## rhombohedral C₄Cl₃CoO₄Ge (space group No. 146)
HSE06+D3(BJ) results
lowest optical phonon frequency at Γ (imaginary shown as negative): 52.36 cm⁻¹

## Mg3ZnSTeSe2 (space group Amm2)
vdW-DF2 results
lowest optical phonon frequency at Γ (imaginary shown as negative): 46.32 cm⁻¹

## tetragonal CsKCa₂Sb₂ (space group No. 99)
PET-OMat-S (machine-learned potential) results
lowest optical phonon frequency at Γ (imaginary shown as negative): 44.24 cm⁻¹

## monoclinic C₂H₃AuClN (space group No. 11), at 1.5 GPa
r2SCAN+D3(BJ) results
lowest optical phonon frequency at Γ (imaginary shown as negative): 27.99 cm⁻¹

## LaPt4Ag (space group F-43m)
GGA-PBEsol results
lowest optical phonon frequency at Γ (imaginary shown as negative): 61.09 cm⁻¹

## trigonal GeSi₅ (space group No. 164)
r2SCAN meta-GGA results
lowest optical phonon frequency at Γ (imaginary shown as negative): 62.61 cm⁻¹

## C34H26 (space group P-1)
rVV10 results
lowest optical phonon frequency at Γ (imaginary shown as negative): 54.59 cm⁻¹

## trigonal BaSrAg₂P₂ (space group No. 164)
DFT-LDA results
lowest optical phonon frequency at Γ (imaginary shown as negative): 84.19 cm⁻¹

## tetragonal HfVO₄ (space group No. 113)
PET-OMat-S (machine-learned potential) results
lowest optical phonon frequency at Γ (imaginary shown as negative): 99.47 cm⁻¹

## tetragonal Gd₂PdAl₄Si₂ (space group No. 139)
PET-OMat-S (machine-learned potential) results
lowest optical phonon frequency at Γ (imaginary shown as negative): 75.89 cm⁻¹

## monoclinic Cu₂GeSn₃O₆ (space group No. 8)
MACE-MPA-0 (machine-learned potential) results
lowest optical phonon frequency at Γ (imaginary shown as negative): 63.12 cm⁻¹

## Si4Ge3Sn (space group Pmm2), +4.5% biaxial strain in the (010) plane
r2SCAN meta-GGA results
lowest optical phonon frequency at Γ (imaginary shown as negative): 79.55 cm⁻¹

## hexagonal TaAu₅ (space group No. 189)
PET-OMat-S (machine-learned potential) results
lowest optical phonon frequency at Γ (imaginary shown as negative): 52.80 cm⁻¹

## monoclinic C₄H₃N₃ (space group No. 7), at 3 GPa
PET-OMat-S+D3(BJ) (machine-learned potential) results
lowest optical phonon frequency at Γ (imaginary shown as negative): 81.27 cm⁻¹

## tetragonal Y₂Co₅As₂ (space group No. 123)
DFT-LDA results
lowest optical phonon frequency at Γ (imaginary shown as negative): 88.20 cm⁻¹

## trigonal Al₆As₅Sb (space group No. 156)
GGA-PBEsol results
lowest optical phonon frequency at Γ (imaginary shown as negative): 39.03 cm⁻¹

## trigonal UAs₂O₆ (space group No. 164)
r2SCAN meta-GGA results
lowest optical phonon frequency at Γ (imaginary shown as negative): -221.4 cm⁻¹
average electronic part of the relative permittivity: 8.438
n∞ (orientational average): 2.905

## tetragonal Hf₂ZrNi₄P₄ (space group No. 121)
MACE-MPA-0 (machine-learned potential) results
lowest optical phonon frequency at Γ (imaginary shown as negative): 44.81 cm⁻¹

## tetragonal Co₂CuAl (space group No. 123)
GGA-PBEsol results
lowest optical phonon frequency at Γ (imaginary shown as negative): 153.4 cm⁻¹

## hexagonal MgZrPd₂ (space group No. 194)
PET-MAD-S 1.6 (machine-learned potential) results
lowest optical phonon frequency at Γ (imaginary shown as negative): 69.83 cm⁻¹

## RuCu2Al4 (space group Cmmm)
GGA-PBEsol results
lowest optical phonon frequency at Γ (imaginary shown as negative): 106.7 cm⁻¹

## tetragonal NbAg₄ (space group No. 87)
HSE06 hybrid DFT results
lowest optical phonon frequency at Γ (imaginary shown as negative): 112.0 cm⁻¹

## tetragonal UFe₂P₂ (space group No. 129)
MACE-MPA-0 (machine-learned potential) results
lowest optical phonon frequency at Γ (imaginary shown as negative): 61.99 cm⁻¹

## tetragonal LaPt₅As (space group No. 123)
GGA-PBEsol results
lowest optical phonon frequency at Γ (imaginary shown as negative): 71.95 cm⁻¹